Formula & Symmetry & Case & Theory & Remark & Result & experimental value \\
\hline
(1 1 0) CoAsO$_4$ surface & No. 74 & film thickness 6.0 Å & HSE12 & - & ionization energy 8.20 eV & - \\
Ag2Al & P4/nmm & - & DFT (PBEsol) & doubtful & density of states within about 0.4 eV of the Fermi level 0.359 states/eV per atom & - \\
NbFePb$_2$O$_6$ & No. 38 & - & DFT (PBEsol) & not the ground state & density of states within about 0.4 eV of the Fermi level 0.260 states/eV per atom; spin polarisation near the Fermi level -45.60 %; largest spin moment on one atom 3.202 μB & PbFe0.5Nb0.5O3 (alloy, rhombohedral perovskite, R3): ordered moment 2.55 μB (polycrystal, for Fe, 4.2 K, neutron diffraction) \\
AgY$_3$Mg$_2$ & No. 123 & neutral Mg vacancy (V$_{\mathrm{Mg}}$), 24-atom simulation cell & r2SCAN meta-GGA & doubtful: the result may have an error that comes from the set-up or the analysis & mean outward shift of the defect site's first shell of neighbours -0.029 Å & - \\
(1 0 1) Sn$_4$AuIr surface & No. 123 & film thickness 11.3 Å & HSE06 hybrid DFT & - & density of states within about 0.2 eV of the Fermi level 0.329 states/eV per atom & - \\
AlGa$_2$InAs$_4$ & No. 82 & - & PET-OMat-S+D3(BJ) (machine-learned potential) & - & formation energy -0.28 eV per atom & - \\
(1 1 0) TaY$_4$N$_5$ surface & No. 79 & film thickness 10.5 Å & HSEsol & - & density of states within about 0.2 eV of the Fermi level 0.338 states/eV per atom & - \\
RbCuZnS2 & Cmme & - & HSE06 hybrid DFT & - & formation energy -0.90 eV per atom & - \\
(0 1 0) AuMgSr surface & No. 62 & film thickness 4.5 Å & HSE06 hybrid DFT & - & density of states within about 0.2 eV of the Fermi level 0.427 states/eV per atom & - \\
Sr2RuZnO6 & I4/m & - & HSE06 hybrid DFT & - & density of states within about 0.4 eV of the Fermi level 0.051 states/eV per atom; spin polarisation near the Fermi level 80.20 %; largest spin moment on one atom 1.198 μB & - \\
NaCN4H3O & Pmma & sheet, 1 layer & r2SCAN+D3(BJ) & - & electron affinity 1.19 eV & - \\
(1 0 0) Al$_4$GaN$_2$P$_3$ surface & No. 119 & film thickness 5.4 Å & HSE06 hybrid DFT & doubtful: it includes the strain energy of another functional's geometry & surface energy 1.07 J/m² & - \\